Calculated properties

transition-state theory on rev-vdW-DF2//r2SCAN+rVV10 predicts that the reaction MoCl5 → MoCl4* + Cl* at a full inhibitor layer of 1-hexene (bound by BuCHCH2 → C6H11* + ½ H2; 0.7 per nm²) on bare Mo(110) (1.54 nm² cell, gas at 10 Pa) (remark: not checked against measurements; an upper limit; other bonds change too; with estimated vibrations) has a log10 of the net rate per site in s⁻¹, ignoring competing reactions (250 °C) of 4.1, a log10 of the net rate per site in s⁻¹, ignoring competing reactions (400 °C) of 4.1 and a log10 of the net rate per site in s⁻¹, ignoring competing reactions (550 °C) of 4.0.